{"formula": "atomic H adlayer on Si-terminated Mo₃Si(110)", "case": "1.35 nm² cell", "xc": "optB88-vdW//rev-vdW-DF2", "remark": "not checked against measurements; lies above a mixture of thinner and denser layers in rev-vdW-DF2", "integral formation energy per adsorbate at 3.0 nm⁻², referred to gaseous H₂ [eV]": -0.06, "integral formation energy per adsorbate at 5.9 nm⁻², referred to gaseous H₂ [eV]": -0.09, "integral formation energy per adsorbate at 8.9 nm⁻², referred to gaseous H₂ [eV]": -0.08, "integral formation energy per adsorbate at 11.8 nm⁻², referred to gaseous H₂ [eV]": -0.09}
{"formula": "monoclinic hafnium(IV) oxide", "case": "Mo replacing Hf, net spin 1 μB at charge -3 and 0 μB at charge -4, in a metastable form at charge -3", "xc": "DD-r²SCAN", "remark": "one charge is never the lowest (negative U); such barriers missed their lab check, and real ones can be far lower", "ΔEb for electron capture, q = -3 (classical, from potential energy curves along the configuration coordinate) [eV]": 0.10, "Marcus barrier for electron capture in charge state -3 [eV]": 0.09}
{"formula": "the reaction C2H2* → 2 CH* on Mo/N-terminated β-Mo2N(001)", "xc": "r²SCAN+rVV10//rev-vdW-DF2", "remark": "the same calculation in rev-vdW-DF2 missed its lab check", "ETS − EIS, with the adsorbed reactant as initial state [eV]": 1.62, "transition-state level on the energy profile, with the gas-phase reactant as zero [eV]": -1.32}
{"formula": "non-crystalline In₂O₃", "case": "In atom (neighbours O at 2.08, 2.12, 2.14, 2.20, 2.30 and 2.35 Å; nearest metal In at 3.04 Å; 4.64 Å from the defect) at an O vacancy (charge +1; the missing O was bonded to 3 In; nearest metals In at 2.0 Å, In at 2.1 Å, In at 2.5 Å, In at 3.4 Å and In at 3.7 Å)", "xc": "LAK on r²SCAN geometries", "remark": "not checked against measurements; a learned potential made the glass; the isotropic part lacks core polarization; this form is never the stable one in HSE06", "A_iso(¹¹⁵In) [MHz]": 22.0, "principal hyperfine parameter Aii of ¹¹⁵In (smallest in magnitude) [MHz]": 21.6, "¹¹⁵In A-tensor principal value (middle by absolute value) [MHz]": 21.8, "largest-magnitude principal value of the ¹¹⁵In hyperfine tensor [MHz]": 22.5}
{"formula": "Nb (columbium)", "sg": "Im3̄m", "case": "Y on Nb's site at the coherent twin boundary on (112), after sliding sideways from the ideal structure", "xc": "r2SCAN meta-GGA", "remark": "not checked against measurements; the reference site may not be converged", "E_seg at the site nearest the fault plane, negative for binding [eV]": -0.189}
{"formula": "α-quartz SiO2", "sg": "P3221", "case": "B on Si's site next to B on Si's site, charge -1, spin 1/2, about C1 symmetry, nucleus: Si with 4 O at 1.60 to 1.63 Å, 3.81 Å from the atom with the most spin", "xc": "HSE06 hybrid DFT", "remark": "the isotropic part lacks core polarization", "isotropic part of the ²⁹Si hyperfine tensor [MHz]": -1.73, "²⁹Si anisotropic hyperfine parameter b (with A∥ = a + 2b) [MHz]": -0.57}
{"formula": "monoclinic gallium sesquioxide", "case": "Ga vacancy, on the Ga site with 4 O neighbours at a mean 1.84 Å, net spin 1 μB at charge -2 and 0 μB at charge -3, in a metastable form at charge -2", "xc": "DD-r²SCAN", "remark": "one charge is never the lowest (negative U); such values missed their lab check", "emission FWHM at 0 K for electron capture in charge state -2 [eV]": 0.59}
{"formula": "HfO2/SiO2 on Si0.75Ge0.25(001) strained to Si", "case": "Si atom (bonded to 1 O at 1.65 Å and 3 Si at 2.38 to 2.50 Å; 1.3 Å from the defect's centre; 0.4 Å into the Si0.75Ge0.25 from the Si0.75Ge0.25/SiO2 interface at the channel's upper face) at an O vacancy (charge 0; at the Si0.75Ge0.25/SiO2 interface at the channel's upper face) in a stack", "xc": "r²SCAN ΔSCF on HSE06 geometries", "remark": "atoms' shifts narrowly missed their lab check; one small model of the interface; the alloy is an ordered stand-in; the frozen core made Si's shifts 12% too large in test molecules", "EB(Si 2p) − ⟨EB⟩(Si 2p inside defect-free Si₀.₇₅Ge₀.₂₅) [eV]": 1.17}